{"compound": "single gas-phase pair of neutral V and Ni atoms", "system": "head-on approach along the lowest potential curve found, at the stated c.m. energy", "method": "scalar-relativistic LDA", "remark": "not checked against measurements", "distance of closest approach at 1000 eV [Å]": 0.513, "distance of closest approach at 3000 eV [Å]": 0.3538}
{"compound": "single gas-phase pair of neutral Na and La atoms", "system": "head-on approach along the lowest potential curve found, at the stated c.m. energy", "method": "scalar-relativistic MP2", "remark": "not checked against measurements", "distance of closest approach at 10 eV [Å]": 1.712, "distance of closest approach at 30 eV [Å]": 1.381, "distance of closest approach at 100 eV [Å]": 1.016, "distance of closest approach at 300 eV [Å]": 0.764, "distance of closest approach at 1000 eV [Å]": 0.525, "distance of closest approach at 3000 eV [Å]": 0.3523}
{"compound": "an isolated pair of neutral Ar and Re atoms", "system": "lowest electronic state found, head-on collision, by centre-of-mass energy", "method": "scalar-relativistic MP2", "remark": "not checked against measurements", "distance of closest approach at 300 eV [Å]": 0.838, "distance of closest approach at 1000 eV [Å]": 0.602}
{"compound": "isolated neutral Cr–Cr diatomic system", "system": "head-on approach along the lowest potential curve found, at the stated c.m. energy", "method": "scalar-relativistic ωB97M-V", "remark": "not checked against measurements", "distance of closest approach at 1 eV [Å]": 1.608, "distance of closest approach at 3 eV [Å]": 1.431, "distance of closest approach at 10 eV [Å]": 1.244, "distance of closest approach at 30 eV [Å]": 1.076, "distance of closest approach at 100 eV [Å]": 0.871, "distance of closest approach at 300 eV [Å]": 0.686}